| Compound | Symmetry | Functional | net magnetic moment μ [μB/atom] |
|---|---|---|---|
| Ti4FeCo5Ga2 | Amm2 | LDA | 0.15 |